[r2SCAN molecular dynamics] initially clean Si(100)-p(2×2) (asymmetric dimers) with 5.1 F/nm² added, recoil ejection of SiF from the surface, kick along the outward normal to the group SiF as a whole, which has 3 Si-Si bonds to the surface and whose Si lies 1.51 Å below the highest atom, 1.18 nm² cell at 0 K, one trajectory after a recoil of 8.243 eV: Δz(SiF, t = 9.11 fs) = 0.52 Å, Δz(SiF, t = 19.12 fs) = 1.02 Å, Δz(SiF, t = 31.21 fs) = 1.51 Å, Δz(SiF, t = 46.28 fs) = 2.02 Å, Δz(SiF, t = 62.44 fs) = 2.50 Å, Δz(SiF, t = 83.3 fs) = 3.03 Å